{"compound": "Mg5Se2Te3", "space_group": "I-4m2", "method": "HSE06", "bulk elastic modulus [GPa]": 41}
{"compound": "GaSe", "space_group": "C2/m", "system": "on the lattice of GaTe", "method": "r2SCAN+D3(BJ)", "lowest Γ-point phonon frequency excluding acoustic modes (imaginary reported as negative) [1/cm]": 48.52}
{"compound": "RuCu2Al", "space_group": "Pmmm", "method": "r²SCAN", "electronic density of states near the Fermi level (within about 0.2 eV) [states/eV per atom]": 0.327, "mean magnitude of the group velocity on the Fermi surface [10⁵ m/s]": 5.341, "directionally averaged bare plasma frequency [eV]": 4.931, "ρ_0λ averaged over transport directions [10⁻¹⁶ Ω m²]": 13.50}
{"compound": "Pb3ZnS2Se2", "space_group": "R3m", "method": "LDA", "enthalpy of formation [eV/atom]": -0.51}
{"compound": "MoPt2", "space_group": "Fd-3m", "method": "PBEsol", "remark": "doubtful: two programs disagree under PBEsol", "directionally averaged bare plasma frequency [eV]": 2.657}
{"compound": "Ca2La2AlGa3Si4", "space_group": "Cm", "method": "HSE06", "enthalpy of formation [eV/atom]": -0.59}
{"compound": "In3Ga5Se5S3", "space_group": "P3m1", "system": "+0.75% biaxial strain in the (0001) plane", "method": "HSE06+D3(BJ)", "calculated E_g (direct) [eV]": 1.464, "strain energy per atom [meV atom⁻¹]": 0.989, "mean biaxial stress (tension positive) [GPa]": 0.861}
{"compound": "MgCd4Se4S", "space_group": "P1", "method": "r²SCAN", "electron effective mass [m0]": 0.14}
{"compound": "CdZnSnSe4", "space_group": "I-4", "method": "PBEsol", "directionally averaged hole effective mass (harmonic mean) [m0]": 0.212, "Voigt–Reuss–Hill shear modulus [GPa]": 18.33, "Young's modulus (Voigt–Reuss–Hill average) [GPa]": 46.56, "c11 [GPa]": 47.59, "c12 [GPa]": 26.31}
{"compound": "Sr2AlNbO6", "space_group": "Fm-3m", "system": "+1.6% uniaxial strain along [110]", "method": "r²SCAN", "strain energy per atom [meV atom⁻¹]": 2.722, "σ (uniaxial, tension positive) [GPa]": 4.583}
{"compound": "MgLuAu2Zn2", "space_group": "P-3m1", "method": "PET-OMat-S (machine-learned potential)", "remark": "without LO-TO splitting", "highest Γ-point phonon frequency [1/cm]": 232}
{"compound": "Mg2ZnBN3", "space_group": "P6_3/mmc", "method": "HSE06", "calculated E_g (direct) [eV]": 2.082}
{"compound": "PdSnTe", "space_group": "F-43m", "method": "SevenNet-l3i5 (machine-learned potential)", "enthalpy of formation [eV/atom]": -0.34}
{"compound": "NaAu3TiS4", "space_group": "P-43m", "method": "PBEsol", "volume [Å^3/atom]": 22.6}
{"compound": "Mn2CoZn", "space_group": "P4mm", "system": "at 2.5 GPa", "method": "HSE06", "electronic density of states near the Fermi level (within about 0.2 eV) [states/eV per atom]": 0.364, "spin polarisation of the electronic states near the Fermi level [%]": -27.67, "largest on-site spin moment [μB]": 4.380}
{"compound": "Ga3Al3N2As4", "space_group": "P3m1", "method": "PBEsol", "remark": "without LO-TO splitting", "highest Γ-point phonon frequency [1/cm]": 676}